Computed values

| Formula | Symmetry | System | Method | Result |
|---|---|---|---|---|
| Cr4BO8 | Pnma, no. 62 | - | r²SCAN+U | compression modulus 221 GPa |
| Sr27Se20S6 | Fm-3m | - | r²SCANh | formation energy from the elements -2.38 eV per atom |
| CdGaAsS | R3m, no. 160 | - | DFT (r2SCAN) | volumetric mass density 5.02 g/cm^3; formation energy with respect to competing phases 12 meV atom⁻¹; cohesive energy Ec 3.05 eV per atom |
| LiCuIn2Te4 | P2221, no. 17 | - | r²SCAN+rVV10 | first-step O2 uptake by mass 3.9 % |
| SrY2S4 | C2/m, no. 12 | - | DFT (r2SCAN) | elastic shear modulus 29 GPa; Young's modulus 73 GPa |
| YSbSe | P4/nmm, no. 129 | - | r²SCAN+D4 | compression modulus 76 GPa |
| LaHfCoSi | P4/nmm, no. 129 | - | DFT (r2SCAN) | formation energy from the elements -0.31 eV per atom |
| ZnAlPO | P1 | - | r²SCAN+rVV10 | volume 15.3 Å³ per atom |
| ordered Ge0.5Si0.5Se2 | I-4, no. 82 | - | r²SCAN+rVV10 | computed band gap Eg 1.76 eV |
| BaSm2MnHPO2F2 | R3m, no. 160 | - | DFT (r2SCAN) | volumetric mass density 5.95 g/cm^3; formation energy with respect to competing phases 90 meV atom⁻¹ |
| Re3FeIr2 | P-6m2, no. 187 | - | DFT (r2SCAN) | net spin moment 0.00 μ_B/atom |
| Ca2Bi2(PO4)3Cl | P1, no. 1 | - | DFT (r2SCAN) | volume 14.5 Å³ per atom |
| Cu3Mg4Fe3Sb2O15 | P-62m, no. 189 | - | r²SCAN+U | volumetric mass density 4.97 g/cm^3; formation energy with respect to competing phases 24 meV atom⁻¹ |
| LuCoC | P42/mmc, no. 131 | - | DFT-PBEsol | volumetric mass density 9.93 g/cm^3; formation energy with respect to competing phases 0 meV atom⁻¹; density of states at the Fermi level 0.59 per eV per atom |
| ZrMo2O5 | C2/c, no. 15 | - | DFT (r2SCAN) | volumetric mass density 6.54 g/cm^3; formation energy with respect to competing phases 185 meV atom⁻¹; cohesive energy Ec 6.30 eV per atom |
| Mn3TiTc2O9 | Cc, no. 9 | (100) surface | r²SCAN+U | γ_surf 1.56 J/m2 |